Computed values

gas-phase reaction Al(N(CH3)2)2(Me-amd) → Al(CH3NC(CH2)NCH3)(N(CH3)2) + HN(CH3)2, Me-amd: N,N'-dimethylacetamidinate by ωB97M(2)//PBE0-D3(BJ) (remark: the same calculation in ωB97M-V missed its lab check on main-group barriers; the saddle lies below the separated products) → activation enthalpy at 298 K (one step) 170.9 kJ/mol
S-for-Ni substitution at the Σ5 (310)[001] STGB of fluorite NiSi2, one impurity atom per 0.92 nm² by DFT-PBEsol (remark: not checked against measurements; the fracture surfaces are metastable; the cut leaves faces that lie above the crystal's plain ones) → Rice-Wang change in the work of separation per solute atom (negative if embrittling) (solute at its most stable site on either fracture surface) -2.25 eV
otherwise clean Si(001)-(2×1) surface, reaction GeH3* → GeH2* + H* (decomposition of an adsorbed fragment; the group's H moves to a surface Si atom that is three or more bonds from its site, and its Ge atom bonds to a surface Si atom that is two bonds from its site) at the two atoms of one dimer (Si-GeH3 and Si-H), surface cell area 2.36 nm² by transition-state theory on rev-vdW-DF2//r²SCAN+rVV10 (remark: r2SCAN+rVV10 missed its lab check on barriers; a lower path may exist; its electronic state is in doubt; the path was followed in a higher electronic state) → log10 of the rate constant of crossing the barrier in s⁻¹ (400 °C) 7.4, log10 of the rate constant of crossing the barrier in s⁻¹ (600 °C) 8.6, log10 of the rate constant of crossing the barrier in s⁻¹ (800 °C) 9.4, log10 of the rate constant of crossing the barrier in s⁻¹ (1000 °C) 10.0
Mo(110) (clean surface), reaction MoO2Cl2 → MoOCl2* + O* at a full inhibitor layer of butylphosphonic acid (bound by BuPO3H2 → PC4H10O3* + ½ H2; 5.9 per nm²), 1.54 nm² supercell, gas pressure 10 Pa by transition-state theory on r²SCAN+rVV10 (remark: not checked against measurements; a structure isn't fully relaxed; from a constrained structure, not a true saddle; its electronic state is in doubt; the adsorbed precursor is ionized, so this holds only at about one per cell; the inhibitors move aside, over an unknown barrier; with estimated vibrations) → log10 of the prefactor of the reaction from the adsorbed state in s⁻¹ (400 °C) 11.5, log10 of the rate constant of the reaction from the adsorbed state in s⁻¹ (400 °C) -27.2
InSb [F-43m], Ga on In's site at the intrinsic stacking fault on (111), charge 0, relative to its site in the bulk by r²SCAN (VASP) (remark: not checked against measurements) → site energy (0.5 Å from the fault's middle towards the cation face, in hexagonal stacking) 0.022 eV, site energy (3.3 Å from the fault's middle towards the anion face, in hexagonal stacking) 0.021 eV, site energy (4.3 Å from the fault's middle towards the cation face, in cubic stacking) 0.006 eV, site energy (7.1 Å from the fault's middle towards the anion face, in cubic stacking) 0.004 eV
bare ruthenium (0001) substrate, band of the torsion of CH3 bonded to three Ru (one mode per cell) at the reacting site before the step Me* + H* → CH4 (earlier: CH4 dissociates at a bond to H), 1.0 nm² supercell by r²SCAN+rVV10 (remark: not checked against measurements) → infrared intensity (per cell, field normal to the surface) 0.0 km/mol
InGaZnO4 in a low-density amorphous state at 5.24 g/cm³, Ga atom (bonded to 4 O at 1.80 to 1.91 Å), melt-quench model no. 6, without defects by LAK on r²SCAN geometries (remark: such values missed their lab check; a learned potential made the glass) → quadrupole coupling C_Q of ⁷¹Ga -19.2 MHz
ZrSiO4 [I41/amd], F on O's site next to interstitial H, in its lowest form at each charge by DD-r²SCAN (remark: the supercell may bias an open shell's anisotropy; not checked against measurements) → slope of the formation energy with tensile biaxial strain in the (001) plane (charge -1, Fermi level at the valence band top) -81 meV/%, slope of the formation energy with tensile strain under uniaxial stress along [100] (charge -1, Fermi level at the valence band top, minimum over orientations) -48 meV/%, slope of the formation energy with tensile strain under uniaxial stress along [100] (charge -1, Fermi level at the valence band top, maximum over orientations) -29 meV/%
amorphous ternary oxide containing gallium and zinc in a mole ratio of 1 to 1, Ga atom (neighbours O at 1.88, 1.88, 1.88 and 1.89 Å; nearest metal Ga at 3.12 Å), melt-quench model no. 1, without defects by LAK ΔSCF on r²SCAN geometries (remark: not checked against measurements; a learned potential made the glass) → core-level Ga 2p binding-energy shift (relative to its element's mean in the defect-free film) 0.33 eV
a-Si3N4 with 4.3 NH2/nm² and 4.3 NH/nm², tris(acetylacetonato)ruthenium adsorbed on a full inhibitor layer of acetic acid (bound by AcOH + NH2* → C2H3O2* + NH3; 4.3 per nm²), 1.16 nm² supercell, gas pressure 10 Pa by transition-state theory on HSE06-D3(BJ)//r²SCAN+rVV10 (remark: not checked against measurements; crowded by its periodic images; one patch of a glass that a learned potential made; the slab has a lower form; with estimated vibrations) → log10 of the equilibrium fractional coverage by the intact molecule, ignoring reactions (250 °C) -6.3
wurtzite GaN (11-20) slab model (space group P63mc, 16 cation layers, no substrate), clean surface by r²SCAN+rVV10 (remark: not checked against measurements) → mean bond length in cation layer 7 (counted from the surface, mean of both faces) 1.948 Å, mean bond length in cation layer 8 (counted from the surface, mean of both faces) 1.948 Å
SiC [P63mc], slip by 1/3[2-1-10] on (0001), 4H polytype, in the shuffle set by PBEsol on r²SCAN geometries (remark: not checked against measurements) → unstable stacking fault energy (also relaxed sideways) 3605 mJ/m²